Relaxed structures from a DFT study of interstitial Zn in Ge4Se3S (P-1)

They can include metastable forms and reference structures, such as a clean host or a free molecule. Learned potentials proposed many of the starting structures, and made any amorphous part.

A periodic cell (Ge32S8Se24Zn, charge +1, atomic moments summing to 0.5 μB), relaxed in r2SCAN+rVV10:
65
Lattice="-11.7588 0.0165 -0.0215 3.5389 -2.9523 -10.8487 -3.7098 -11.5476 0.0072" pbc="T T T"
Ge -3.562 -10.44 -9.697
Ge -11.662 -13.474 -9.521
Ge -5.882 -13.373 -9.537
Ge -9.242 -10.543 -9.483
Ge -6.946 -7.624 -9.54
Ge -1.086 -7.646 -9.548
Ge 1.386 -4.843 -9.485
Se -0.001 -10.935 -9.352
Ge -4.502 -4.761 -9.428
Se -2.431 -13.845 -9.325
Se -9.438 -8.014 -9.267
Se -8.373 -13.761 -9.207
Se -5.998 -10.848 -9.216
Se -3.599 -7.966 -9.231
Se -7.025 -5.093 -9.214
Se -1.142 -5.129 -9.24
S -2.852 -11.007 -7.192
S -8.86 -10.872 -7.068
S -9.943 -5.123 -7.1
Se -0.632 -8.005 -7.038
Se -6.549 -7.931 -7.009
S -4.056 -5.113 -7.045
Se -7.618 -2.165 -6.985
Se -1.67 -2.196 -7.045
Ge -12.184 -10.521 -6.935
Ge 0.878 -1.921 -6.884
Ge -9.874 -7.539 -6.762
Ge -8.801 -13.285 -6.71
Ge -6.478 -10.469 -6.697
Ge -4.028 -7.528 -6.699
Ge -7.572 -4.727 -6.721
Ge -1.67 -4.734 -6.735
Zn -2.22 -11.306 -4.942
Ge -10.21 -9.723 -4.162
Ge -7.89 -6.927 -4.194
Ge -2.013 -6.815 -4.171
Ge -3.134 -1.172 -4.206
Ge -11.282 -3.907 -4.141
Ge -5.395 -3.935 -4.148
Ge -4.568 -9.559 -3.967
Se -5.38 -6.494 -3.857
Ge -8.745 -1.274 -3.88
Se -10.06 -12.282 -3.777
S -7.835 -9.338 -3.796
Se -11.256 -6.443 -3.836
S -8.847 -3.597 -3.764
S -3.009 -3.555 -3.814
Se -4.321 -12.144 -3.746
S -2.103 -9.278 -3.681
Se -10.745 -9.328 -1.665
Se -2.456 -6.413 -1.661
Se -11.807 -3.539 -1.653
Se -3.476 -0.685 -1.66
Se -8.305 -6.473 -1.631
Se -5.886 -3.6 -1.622
Se -4.944 -9.274 -1.519
Se -9.322 -0.692 -1.515
Ge -7.448 -9.695 -1.376
Ge -2.574 -3.877 -1.401
Ge -13.216 -9.699 -1.298
Ge -10.826 -6.801 -1.31
Ge -4.97 -6.731 -1.324
Ge -8.397 -3.961 -1.323
Ge -5.924 -1.087 -1.204
Ge -0.087 -1.059 -1.23

A periodic cell (Ge32S8Se24Zn), relaxed in r2SCAN+rVV10 with forces of up to 0.13 eV/Å left:
65
Lattice="-11.7588 0.0165 -0.0215 3.5389 -2.9523 -10.8487 -3.7098 -11.5476 0.0072" pbc="T T T"
Ge -6.035 -13.331 -9.677
Ge 1.364 -4.867 -9.556
Ge -11.69 -13.481 -9.465
Ge -1.096 -7.683 -9.456
Ge -6.996 -7.646 -9.548
Se -2.501 -13.854 -9.366
Ge -9.315 -10.578 -9.404
Ge -3.482 -10.486 -9.441
Ge -4.627 -4.765 -9.391
Se -7.148 -5.11 -9.274
Se -8.502 -13.737 -9.237
Se -0.067 -10.976 -9.178
Se -6.003 -10.826 -9.194
Se -9.489 -8.043 -9.193
Se -1.126 -5.138 -9.211
Se -3.58 -7.981 -9.074
S -9.827 -5.215 -7.203
Ge -3.207 -13.344 -7.087
Se -1.94 -2.117 -7.13
S -2.965 -10.998 -7.044
S -8.892 -10.882 -7.018
Se -6.625 -7.972 -6.993
S -4.59 -4.99 -6.991
Se -7.61 -2.289 -6.965
Se -0.67 -8.054 -6.95
Ge -1.695 -4.651 -6.805
Ge -8.825 -13.306 -6.699
Ge -12.313 -10.595 -6.708
Ge -6.517 -10.492 -6.668
Ge -9.913 -7.655 -6.687
Ge -7.168 -4.843 -6.724
Ge -4.193 -7.328 -6.553
Ge 0.508 -3.967 -5.908
Ge -10.245 -9.745 -4.071
Ge -4.339 -9.744 -4.11
Ge -1.983 -6.962 -4.063
Ge -7.942 -6.869 -4.062
Ge -8.895 -1.287 -4.052
Ge -3.074 -1.154 -4.121
Ge -5.412 -3.898 -4.035
Se -10.127 -12.28 -3.781
Se -4.27 -12.284 -3.832
S -7.872 -9.315 -3.783
Se -5.403 -6.456 -3.806
S -2.994 -3.561 -3.788
S -1.967 -9.38 -3.735
Se -11.223 -6.665 -3.741
Zn -10.828 -4.209 -3.618
S -8.593 -3.614 -3.545
Se -10.745 -9.43 -1.554
Se -4.89 -9.342 -1.63
Se -2.459 -6.436 -1.579
Se -9.422 -0.692 -1.597
Se -3.51 -0.646 -1.639
Se -8.297 -6.489 -1.529
Se -11.827 -3.551 -1.535
Se -5.773 -3.613 -1.497
Ge -13.283 -9.721 -1.379
Ge -7.407 -9.657 -1.43
Ge -2.573 -3.893 -1.418
Ge -4.951 -6.816 -1.311
Ge -5.979 -1.072 -1.284
Ge -0.164 -1.056 -1.328
Ge -10.816 -6.9 -1.244
Ge -8.277 -3.94 -1.198

A periodic cell (Ge32S8Se24Zn), relaxed in r2SCAN+rVV10:
65
Lattice="-11.7588 0.0165 -0.0215 3.5389 -2.9523 -10.8487 -3.7098 -11.5476 0.0072" pbc="T T T"
Ge -5.902 -13.499 -9.587
Ge -11.774 -13.424 -9.541
Ge -6.953 -7.677 -9.501
Ge -3.378 -10.59 -9.399
Ge -9.435 -10.507 -9.391
Ge -1.029 -7.703 -9.446
Ge 1.354 -4.815 -9.415
Ge -4.559 -4.711 -9.395
Se -5.87 -10.969 -9.289
Se -9.472 -7.954 -9.256
Se -2.519 -13.817 -9.234
Se -8.403 -13.711 -9.175
Se -0.201 -10.905 -9.244
Se -3.541 -8.055 -9.224
Se -1.16 -5.187 -9.189
Se -7.047 -5.144 -9.19
S -9.951 -5.104 -7.064
Se -1.751 -2.25 -7.075
S -2.957 -11.01 -7.029
S -9.496 -10.69 -6.974
Se -6.529 -8.164 -7.022
S -4.107 -5.133 -7.038
Se -7.687 -2.219 -7.024
Ge -6.687 -10.875 -6.94
Se -0.557 -8.037 -6.949
Ge -4.026 -7.57 -6.765
Ge 0.786 -1.919 -6.752
Ge -8.913 -13.038 -6.685
Ge -11.977 -10.559 -6.68
Ge -9.831 -7.521 -6.75
Ge -1.717 -4.78 -6.7
Ge -7.571 -4.74 -6.704
Ge -4.666 -10.527 -5.517
Ge -7.841 -7.014 -4.166
Ge -12.729 -12.644 -4.13
Ge -10.245 -9.725 -4.071
Ge -1.855 -6.826 -4.072
Ge -5.408 -4.041 -4.147
Ge -11.277 -3.911 -4.146
Ge -3.219 -1.253 -4.101
Se -4.411 -12.478 -3.977
Se -10.216 -12.267 -3.794
S -7.837 -9.41 -3.796
Zn -4.135 -8.984 -3.785
Se -11.131 -6.427 -3.797
S -3.074 -3.632 -3.765
S -8.918 -3.508 -3.787
S -1.824 -9.179 -3.717
Se -5.315 -6.617 -3.742
Se -8.271 -6.447 -1.652
Se -5.941 -3.638 -1.653
Se -11.84 -3.479 -1.651
Se -9.479 -0.58 -1.652
Se -10.701 -9.336 -1.583
Se -3.56 -0.71 -1.604
Se -4.899 -9.361 -1.512
Se -2.398 -6.417 -1.549
Ge -7.419 -9.703 -1.417
Ge -13.233 -9.579 -1.391
Ge -8.454 -3.919 -1.42
Ge -2.579 -3.894 -1.362
Ge -0.198 -0.937 -1.392
Ge -10.761 -6.793 -1.296
Ge -6.043 -1.115 -1.295
Ge -4.9 -6.842 -1.148

A periodic cell (Ge72S18Se54Zn), relaxed in r2SCAN+rVV10:
145
Lattice="7.2487 8.5952 -10.8559 7.1351 8.7137 10.8612 10.3895 -8.62 10.8881" pbc="T T T"
S 5.518 6.357 -7.099
Se 7.844 9.316 -7
Ge 7.891 6.766 -6.745
Ge 7.611 4.562 -4.201
Ge 9.995 7.586 -4.132
Se 4.217 5.024 -4.037
Se 10.088 5.027 -3.841
S 12.378 7.951 -3.796
Se 4.841 1.925 -1.848
Ge 4.695 4.383 -1.746
Se 7.059 5.058 -1.666
Ge 2.253 1.707 -1.625
Se 10.631 2.135 -1.639
Se 12.994 5.05 -1.631
Se 9.435 7.92 -1.648
Se 11.914 10.822 -1.642
Ge 8.105 1.781 -1.452
Ge 11.784 13.37 -1.458
Ge 14.006 1.799 -1.414
Ge 6.899 7.638 -1.446
Ge 12.838 7.587 -1.434
Ge 9.399 10.476 -1.368
Ge 10.501 4.659 -1.339
Ge 11.937 1.035 1.334
Ge 6.054 1.07 1.335
Ge 10.84 6.792 1.328
Ge 15.685 12.584 1.339
Ge 17.82 1.086 1.399
Ge 8.455 3.901 1.386
Ge 14.366 3.88 1.443
Ge 16.773 6.797 1.4
Ge 13.309 9.648 1.409
Se 15.316 0.65 1.638
Se 3.542 0.725 1.574
Se 9.431 0.663 1.609
Se 5.933 3.598 1.61
Se 11.825 3.565 1.619
Se 8.329 6.439 1.601
Se 14.244 6.426 1.604
Se 10.78 9.332 1.618
Se 16.667 9.35 1.65
Se 13.165 12.195 1.568
Se 15.568 15.125 1.642
Se 17.572 3.595 1.717
S 4.12 -2.16 3.806
S 10.034 -2.234 3.782
Se 6.455 0.725 3.834
Se 12.335 0.679 3.84
S 8.911 3.536 3.751
S 14.716 3.53 3.827
Se 11.261 6.455 3.82
S 7.872 9.311 3.784
S 13.76 9.288 3.781
Se 10.209 12.219 3.79
Se 16.066 12.25 3.849
S 3.108 3.52 3.87
Se 5.381 6.479 3.863
Se 17.104 6.505 3.908
Ge 12.745 12.637 4.04
Ge 12.412 -1.865 4.099
Ge 6.501 -1.816 4.137
Ge 3.142 1.103 4.074
Ge 8.979 1.124 4.095
Ge 14.845 1.101 4.121
Ge 5.469 3.918 4.112
Ge 11.301 3.899 4.102
Ge 13.798 6.845 4.086
Ge 7.902 6.872 4.1
Ge 10.256 9.659 4.103
Ge 16.145 9.687 4.128
Ge 17.098 3.929 4.178
Ge 19.632 7.046 4.227
Ge 12.098 -4.016 6.479
Ge 12.533 10.338 6.518
Ge 6.189 -4.007 6.73
Ge 8.629 -1.036 6.695
Ge 5.112 1.779 6.733
Ge 10.982 1.775 6.725
Ge 7.601 4.668 6.653
Ge 13.471 4.716 6.733
Ge 19.365 4.754 6.73
Ge 18.299 10.505 6.733
Ge 14.506 -0.96 6.767
Ge 16.868 1.82 6.755
Ge 9.973 7.418 6.751
Ge 15.822 7.544 6.758
S 10 4.979 6.926
Se 12.541 7.816 6.915
Se 8.709 -3.595 7.015
S 11.015 -0.657 6.989
Se 7.653 2.131 7.001
Se 13.535 2.151 6.991
Se 19.398 2.19 7.026
Se 6.677 7.965 7.015
Se 18.36 7.96 7.039
S 14.867 10.853 7.008
S 16.875 -0.625 7.08
S 15.855 5.113 7.074
S 21.748 5.12 7.072
S 20.681 10.889 7.08
Se 11.537 -3.364 9.014
Se 9.297 -6.466 9.202
Se 8.121 -0.73 9.189
Se 13.936 -0.682 9.241
Se 10.65 2.084 9.23
Se 7.059 5.026 9.158
Se 12.892 5.052 9.213
Se 18.828 5.085 9.222
Se 15.397 7.966 9.245
Se 16.446 2.22 9.252
Ge 10.313 4.835 9.337
Se 9.743 7.519 9.278
Se 21.296 7.979 9.266
Ge 11.355 -0.72 9.383
Ge 16.3 4.762 9.439
Ge 12.867 7.577 9.447
Ge 9.067 -3.955 9.512
Ge 8.142 1.806 9.507
Ge 13.922 1.865 9.503
Ge 7.2 7.536 9.513
Ge 18.78 7.618 9.537
Ge 13.021 -4.688 10.413
Ge 14.262 4.02 12.205
Ge 20.171 3.959 12.18
Ge 15.278 -1.755 12.275
Ge 17.802 1.05 12.315
Ge 16.709 6.843 12.278
Ge 22.618 6.831 12.284
Ge 10.847 6.891 12.287
Ge 11.945 1.14 12.352
Se 17.668 3.596 12.48
Se 11.759 3.69 12.491
Se 14.189 6.543 12.511
Se 20.085 6.493 12.487
Se 12.781 -1.901 12.623
Se 15.285 0.773 12.554
Zn 12.699 -4.333 12.763
S 12.329 0.884 14.742
Se 14.708 3.687 14.715
Ge 14.736 1.154 15.043
Ge 11.34 4.115 14.97
Ge 17.226 4.062 14.951
Ge 14.515 -1.046 17.629
Ge 16.929 1.877 17.565
S 19.308 2.355 17.834

A periodic cell (Ge72S18Se54Zn), relaxed in r2SCAN+rVV10:
145
Lattice="7.2487 8.5952 -10.8559 7.1351 8.7137 10.8612 10.3895 -8.62 10.8881" pbc="T T T"
S 5.488 6.385 -7.064
Se 7.817 9.297 -7.018
Ge 7.868 6.755 -6.723
Ge 7.541 4.6 -4.145
Ge 10.005 7.609 -4.148
Se 10.061 5.051 -3.873
S 12.389 8.002 -3.836
Se 4.705 2.148 -1.681
Se 7.106 5.067 -1.662
Se 12.961 5.105 -1.671
Se 9.475 7.963 -1.656
Se 10.573 2.184 -1.634
Se 11.924 10.865 -1.618
Ge 12.825 7.65 -1.484
Ge 8.046 1.836 -1.43
Ge 2.188 1.85 -1.448
Ge 13.94 1.872 -1.433
Ge 4.604 4.687 -1.383
Ge 10.454 4.718 -1.377
Ge 6.939 7.614 -1.449
Ge 9.408 10.507 -1.357
Ge 11.828 13.411 -1.413
Ge 14.345 3.908 1.202
Ge 10.662 6.899 1.179
Ge 5.988 1.049 1.315
Ge 17.794 1.023 1.383
Ge 11.902 1.063 1.377
Ge 8.319 3.924 1.432
Se 14.201 6.449 1.422
Ge 16.789 6.801 1.365
Ge 13.232 9.716 1.352
Ge 15.655 12.564 1.36
Se 5.774 3.597 1.52
Se 3.502 0.644 1.61
Se 11.873 3.617 1.63
Se 8.19 6.51 1.551
Se 10.709 9.427 1.609
Se 9.405 0.746 1.665
Se 15.281 0.668 1.684
Se 17.715 3.556 1.68
Se 16.664 9.321 1.656
Se 13.145 12.22 1.654
Se 15.543 15.092 1.661
S 14.953 3.523 3.653
Se 11.053 6.597 3.713
Ge 13.509 6.917 3.713
S 4.12 -2.243 3.794
S 9.99 -2.195 3.85
Se 6.378 0.706 3.831
S 3.038 3.518 3.763
S 8.432 3.67 3.759
S 13.734 9.244 3.759
S 7.827 9.344 3.808
Se 12.326 0.747 3.889
Se 5.37 6.448 3.856
Se 17.109 6.452 3.874
Se 16.058 12.188 3.857
Ge 5.521 3.88 4.046
Ge 6.495 -1.825 4.148
Ge 3.098 1.127 4.101
Ge 8.844 1.338 4.138
Ge 11.296 4.037 4.065
Ge 7.881 6.9 4.078
Ge 16.16 9.641 4.141
Ge 10.198 9.727 4.132
Ge 18.583 12.643 4.148
Ge 12.359 -1.823 4.2
Ge 14.834 1.013 4.181
Ge 17.339 3.921 4.156
Ge 19.656 6.877 4.153
Ge 12.671 12.679 4.16
Ge 13.514 4.804 4.966
Ge 6.175 -3.961 6.698
Ge 12.063 -3.979 6.746
Ge 8.667 -0.976 6.706
Ge 5.096 1.85 6.732
Ge 7.62 4.801 6.718
Ge 9.929 7.571 6.747
Ge 12.387 10.483 6.704
Ge 14.529 -1.008 6.778
Ge 11.034 1.819 6.781
Ge 16.855 1.846 6.836
Ge 19.375 4.792 6.841
Ge 15.854 7.448 6.834
Ge 18.248 10.52 6.756
Se 14.582 -3.58 7.009
Se 8.694 -3.535 6.999
Se 7.631 2.246 7.005
Se 19.395 2.228 7.041
S 10.014 5.148 7.046
Se 12.45 7.935 6.994
S 14.76 10.883 7.049
S 11.045 -0.618 7.082
S 16.907 -0.606 7.084
Se 13.568 2.069 7.094
S 21.777 5.151 7.12
Se 18.349 7.983 7.066
S 20.626 10.924 7.069
Zn 13.96 4.517 7.278
S 16.198 5.104 7.316
Se 9.211 -6.408 9.224
Se 11.605 -3.533 9.244
Se 8.114 -0.638 9.188
Se 7.111 5.124 9.212
Se 9.483 8.024 9.233
Se 14.019 -0.75 9.279
Se 16.486 2.194 9.341
Se 10.557 2.258 9.27
Se 15.349 8.014 9.282
Se 21.257 8.055 9.281
Ge 11.478 -1.001 9.445
Ge 10.409 4.8 9.426
Se 12.926 5.147 9.353
Se 19.01 5.103 9.367
Ge 9.104 -3.878 9.487
Ge 8.051 1.895 9.5
Ge 6.987 7.651 9.505
Ge 12.838 7.671 9.513
Ge 13.96 1.785 9.583
Ge 18.772 7.649 9.574
Ge 16.497 4.763 9.651
Ge 15.342 -1.806 12.25
Ge 14.282 4.004 12.22
Ge 13.025 -4.739 12.318
Ge 11.954 1.071 12.314
Ge 17.791 1.082 12.331
Ge 20.144 4.004 12.253
Ge 10.819 6.823 12.288
Ge 22.548 6.846 12.311
Ge 16.696 6.914 12.339
Se 12.826 -2.181 12.525
Se 15.264 0.736 12.546
Se 11.778 3.602 12.519
Se 14.181 6.537 12.538
Se 17.65 3.627 12.556
Se 20.039 6.542 12.573
S 12.354 0.705 14.688
Se 14.681 3.648 14.737
Se 20.551 3.664 14.752
Ge 14.74 1.097 15.026
Ge 17.188 4.09 15.047
Ge 14.438 -1.03 17.638
Ge 16.885 1.93 17.598
Se 16.953 -0.615 17.893
S 19.259 2.308 17.933

A periodic cell (Ge32S8Se24Zn, charge +2), relaxed in r2SCAN+rVV10 with forces of up to 0.13 eV/Å left:
65
Lattice="-11.7588 0.0165 -0.0215 3.5389 -2.9523 -10.8487 -3.7098 -11.5476 0.0072" pbc="T T T"
Ge -11.826 -13.401 -9.527
Ge -1.119 -7.661 -9.463
Ge -5.916 -13.399 -9.434
Ge -9.356 -10.535 -9.38
Ge -3.502 -10.515 -9.428
Ge -6.992 -7.65 -9.432
Ge 1.274 -4.82 -9.391
Se -2.553 -13.82 -9.215
Se -8.427 -13.667 -9.15
Se -5.998 -10.877 -9.153
Se -0.129 -10.904 -9.189
Se -9.495 -8.012 -9.171
Se -3.62 -7.984 -9.169
Se -7.212 -5.131 -9.152
Se -1.257 -5.135 -9.183
Zn -4.909 -4.503 -8.72
S -3.034 -10.906 -7.053
S -8.933 -10.824 -6.995
Se -0.701 -8.013 -6.957
S -10.082 -5.12 -7.008
Se -7.651 -2.213 -6.981
Se -6.543 -7.978 -6.934
Se -1.747 -2.235 -6.942
Ge -2.96 -13.31 -6.755
S -3.965 -5.237 -6.81
Ge -8.824 -13.215 -6.674
Ge -6.531 -10.505 -6.656
Ge -0.664 -10.546 -6.723
Ge -9.954 -7.546 -6.684
Ge -7.709 -4.787 -6.674
Ge -1.573 -4.789 -6.672
Ge -3.994 -7.671 -6.646
Ge -8.898 -1.266 -4.626
Ge -5.171 -4.173 -4.465
Ge -7.875 -6.927 -4.174
Ge -3.063 -1.252 -4.167
Ge -4.41 -9.766 -4.055
Ge -10.303 -9.632 -4.086
Ge -2.056 -6.981 -4.076
Ge 0.369 -4.001 -4.103
Se -10.174 -12.239 -3.972
S -8.907 -3.62 -3.944
Se -5.347 -6.644 -3.813
Se -11.293 -6.511 -3.785
S -2.872 -3.653 -3.793
Se -4.321 -12.318 -3.73
S -2.023 -9.38 -3.702
S -7.92 -9.307 -3.742
Se -5.732 -3.767 -1.881
Ge -8.182 -3.95 -1.775
Se -9.52 -0.621 -1.847
Ge -5.984 -1.339 -1.695
Se -4.958 -9.428 -1.561
Se -10.779 -9.335 -1.579
Se -2.463 -6.511 -1.567
Se -8.375 -6.349 -1.573
Se -11.742 -3.636 -1.603
Se -3.669 -0.673 -1.565
Ge -7.496 -9.651 -1.361
Ge -2.527 -3.983 -1.368
Ge -13.298 -9.603 -1.349
Ge -4.973 -6.885 -1.258
Ge -10.919 -6.771 -1.265
Ge -0.209 -1.155 -1.231
Ge -8.072 -1.838 -0.31

A periodic cell (Ge72S18Se54Zn, charge +2), relaxed in r2SCAN+rVV10:
145
Lattice="7.2487 8.5952 -10.8559 7.1351 8.7137 10.8612 10.3895 -8.62 10.8881" pbc="T T T"
S 5.451 6.419 -7.019
Ge 10.339 9.722 -6.721
Ge 7.818 6.826 -6.631
Ge 7.515 4.644 -4.062
Ge 13.425 4.604 -4.059
Ge 10.005 7.611 -4.101
Ge 12.289 10.404 -4.127
Se 10.052 5.052 -3.819
S 12.389 7.973 -3.788
Se 4.698 2.167 -1.611
Se 10.574 2.164 -1.58
Se 7.108 5.079 -1.579
Se 12.99 5.068 -1.585
Se 9.486 7.938 -1.611
Se 11.903 10.839 -1.615
Ge 8.039 1.842 -1.396
Ge 13.935 1.821 -1.378
Ge 2.17 1.856 -1.406
Ge 6.958 7.625 -1.41
Ge 12.843 7.615 -1.426
Ge 11.762 13.378 -1.415
Ge 4.597 4.699 -1.328
Ge 10.486 4.698 -1.313
Ge 9.393 10.472 -1.335
Ge 6.038 1.049 1.35
Ge 11.874 1.084 1.377
Ge 17.753 1.068 1.373
Ge 8.458 3.933 1.422
Ge 16.744 6.72 1.364
Ge 10.85 6.83 1.355
Ge 14.361 3.886 1.471
Ge 13.33 9.645 1.475
Se 3.531 0.635 1.639
Se 5.935 3.585 1.643
Se 8.335 6.479 1.638
Se 9.391 0.689 1.654
Se 15.252 0.689 1.688
Se 11.819 3.595 1.673
Se 17.691 3.593 1.687
Se 14.233 6.438 1.657
Se 10.804 9.367 1.653
Se 13.095 12.221 1.68
Ge 15.461 12.743 1.651
Se 15.526 15.164 1.702
Se 16.777 9.284 1.824
S 9.987 -2.226 3.843
S 3.025 3.543 3.799
S 8.882 3.579 3.796
S 14.79 3.552 3.849
S 7.86 9.343 3.804
S 4.118 -2.191 3.871
Se 6.437 0.711 3.864
Se 12.358 0.678 3.937
Se 18.196 0.728 3.883
Se 5.373 6.489 3.857
Se 11.26 6.492 3.866
Se 17.157 6.471 3.876
S 13.725 9.299 3.852
Se 15.976 12.288 4.02
Ge 8.933 1.16 4.123
Ge 5.41 3.93 4.133
Ge 11.257 3.961 4.141
Ge 7.902 6.915 4.128
Ge 10.237 9.715 4.147
Ge 12.366 -1.915 4.205
Ge 6.522 -1.841 4.179
Ge 14.916 1.143 4.2
Ge 17.173 3.931 4.193
Ge 19.714 6.77 4.195
Ge 13.797 6.861 4.164
Ge 12.622 12.717 4.224
Ge 16.063 9.706 4.305
Ge 18.504 12.746 4.414
Ge 11.193 1.589 6.202
Ge 8.649 -1.021 6.727
Ge 7.496 4.82 6.739
Ge 13.44 4.757 6.746
Ge 9.871 7.641 6.734
Ge 12.048 -3.977 6.786
Ge 14.524 -1.018 6.781
Ge 16.841 1.793 6.788
Ge 19.317 4.748 6.794
Ge 21.656 7.544 6.796
Ge 15.766 7.571 6.796
Ge 12.352 10.542 6.761
Ge 18.255 10.514 6.805
Se 7.566 2.242 6.916
Se 8.692 -3.573 7.035
S 11.059 -0.72 7.012
Se 13.567 2.196 6.994
S 9.904 5.206 6.97
Se 12.41 7.994 7.023
Se 14.572 -3.57 7.056
S 16.905 -0.636 7.105
Se 19.366 2.196 7.057
S 15.822 5.148 7.089
S 21.708 5.119 7.111
Se 18.293 7.967 7.065
S 14.737 10.925 7.097
S 20.636 10.898 7.118
Se 10.418 2.346 9.124
Se 8.122 -0.638 9.213
Se 12.88 5.104 9.229
Se 9.457 8.03 9.247
Se 9.208 -6.435 9.281
Se 11.608 -3.511 9.276
Se 13.997 -0.674 9.266
Se 16.385 2.238 9.28
Ge 10.335 4.918 9.294
Se 7.051 5.106 9.257
Se 18.782 5.098 9.286
Se 15.325 8.011 9.274
Se 21.221 7.99 9.285
Ge 11.464 -0.956 9.405
Ge 7.889 1.892 9.366
Ge 9.103 -3.898 9.537
Ge 13.867 1.856 9.516
Ge 16.249 4.78 9.455
Ge 12.812 7.64 9.52
Ge 6.947 7.65 9.519
Ge 18.705 7.631 9.561
Zn 9.899 2.824 11.406
Ge 15.369 -1.798 12.244
Ge 14.352 3.995 12.228
Ge 20.11 4.021 12.232
Ge 12.978 -4.719 12.317
Ge 17.813 1.083 12.322
Ge 10.853 6.814 12.349
Ge 16.701 6.85 12.33
Ge 22.543 6.865 12.349
Se 12.852 -2.172 12.531
Se 15.285 0.743 12.54
Ge 12.134 0.908 12.541
Se 17.618 3.623 12.532
Se 14.168 6.512 12.537
Se 20.021 6.548 12.56
Se 11.869 3.489 12.752
Se 14.695 3.625 14.736
Se 20.526 3.649 14.743
S 12.471 0.616 14.858
Ge 17.197 4.061 15.039
Ge 14.862 1.062 15.062
Ge 16.88 1.928 17.648
Se 16.933 -0.632 17.913
S 19.258 2.314 17.976

A periodic cell (Ge72S18Se54Zn), relaxed in r2SCAN+rVV10:
145
Lattice="7.2487 8.5952 -10.8559 7.1351 8.7137 10.8612 10.3895 -8.62 10.8881" pbc="T T T"
S 5.523 6.36 -7.101
Se 7.841 9.324 -7.006
Ge 7.897 6.774 -6.752
Ge 7.616 4.549 -4.213
Ge 9.99 7.58 -4.135
Se 10.092 5.027 -3.846
S 12.376 7.941 -3.799
Se 4.84 1.932 -1.84
Ge 4.71 4.388 -1.737
Se 7.079 5.049 -1.673
Ge 2.251 1.733 -1.606
Se 10.627 2.138 -1.638
Se 12.993 5.043 -1.638
Se 9.435 7.922 -1.647
Se 11.912 10.814 -1.65
Ge 8.104 1.788 -1.454
Ge 6.902 7.636 -1.452
Ge 11.789 13.363 -1.45
Ge 13.995 1.792 -1.412
Ge 12.835 7.581 -1.433
Ge 9.396 10.471 -1.362
Ge 10.5 4.657 -1.335
Ge 11.932 1.038 1.321
Ge 6.05 1.064 1.33
Ge 10.839 6.795 1.319
Ge 15.688 12.581 1.334
Ge 17.813 1.09 1.386
Ge 8.464 3.899 1.393
Ge 14.367 3.879 1.441
Ge 16.771 6.803 1.388
Ge 13.315 9.653 1.4
Se 3.538 0.726 1.583
Se 9.426 0.67 1.613
Se 15.309 0.653 1.641
Se 5.941 3.59 1.603
Se 11.825 3.565 1.608
Se 8.325 6.442 1.602
Se 14.239 6.426 1.604
Se 10.787 9.333 1.607
Se 16.673 9.352 1.637
Se 13.164 12.199 1.572
Se 15.578 15.124 1.629
Se 17.571 3.6 1.705
S 4.127 -2.169 3.799
S 10.037 -2.232 3.785
Se 6.457 0.724 3.833
Se 12.333 0.681 3.834
S 8.914 3.536 3.765
S 14.714 3.53 3.83
Se 11.264 6.453 3.816
S 7.875 9.313 3.783
S 13.763 9.288 3.778
Se 10.21 12.226 3.786
S 3.11 3.528 3.878
Se 5.382 6.483 3.854
Se 17.102 6.509 3.904
Se 16.067 12.251 3.851
Ge 12.745 12.644 4.047
Ge 12.42 -1.86 4.091
Ge 6.509 -1.817 4.128
Ge 3.138 1.114 4.087
Ge 8.985 1.129 4.11
Ge 14.844 1.106 4.128
Ge 5.479 3.925 4.106
Ge 11.309 3.9 4.097
Ge 7.907 6.881 4.102
Ge 13.803 6.85 4.09
Ge 10.263 9.669 4.093
Ge 16.15 9.688 4.122
Ge 17.096 3.933 4.173
Ge 19.632 7.052 4.228
Ge 12.076 -4.002 6.504
Ge 12.529 10.341 6.522
Ge 6.188 -4.018 6.717
Ge 8.637 -1.048 6.71
Ge 5.103 1.766 6.721
Ge 10.979 1.766 6.726
Ge 16.864 1.804 6.747
Ge 7.602 4.663 6.671
Ge 13.456 4.717 6.734
Ge 19.367 4.741 6.716
Ge 9.981 7.392 6.726
Ge 15.821 7.541 6.744
Ge 18.286 10.507 6.731
Ge 14.496 -0.966 6.762
Se 14.592 -3.593 6.861
Se 12.547 7.818 6.919
Se 8.704 -3.603 7.023
S 11.024 -0.675 7.027
Se 7.638 2.13 6.999
Se 13.531 2.155 7.006
Se 19.396 2.184 7.026
S 10.007 4.957 6.957
Se 6.673 7.965 7.021
Se 18.356 7.966 7.034
S 14.869 10.847 7.003
S 16.873 -0.637 7.07
S 15.843 5.113 7.067
S 21.751 5.111 7.075
S 20.673 10.884 7.076
Se 11.518 -3.366 9.034
Se 9.282 -6.466 9.22
Se 8.113 -0.727 9.2
Se 13.954 -0.692 9.249
Se 10.618 2.109 9.207
Se 16.444 2.214 9.246
Se 7.062 5.028 9.176
Se 12.899 5.061 9.222
Se 18.821 5.088 9.217
Se 9.739 7.54 9.245
Se 15.406 7.968 9.235
Se 21.293 7.973 9.255
Ge 11.392 -0.752 9.419
Ge 16.298 4.764 9.435
Ge 10.329 4.859 9.372
Ge 9.045 -3.959 9.532
Ge 8.126 1.808 9.505
Ge 13.925 1.859 9.519
Ge 7.2 7.538 9.521
Ge 12.878 7.588 9.458
Ge 18.775 7.615 9.539
Ge 13.045 -4.677 10.427
Ge 14.263 4.018 12.199
Ge 20.17 3.961 12.172
Ge 15.275 -1.752 12.261
Ge 11.95 1.133 12.341
Ge 17.804 1.057 12.31
Ge 16.717 6.849 12.276
Ge 22.622 6.833 12.279
Ge 10.851 6.892 12.279
Se 15.288 0.775 12.542
Se 17.665 3.604 12.485
Se 11.758 3.685 12.489
Se 14.197 6.541 12.498
Se 20.092 6.492 12.474
Se 12.772 -1.896 12.621
Zn 12.697 -4.332 12.77
S 12.33 0.883 14.739
Se 14.708 3.688 14.713
Ge 14.741 1.154 15.035
Ge 11.343 4.115 14.975
Ge 17.229 4.069 14.963
Ge 14.512 -1.061 17.62
Ge 16.916 1.875 17.579
S 19.298 2.363 17.852
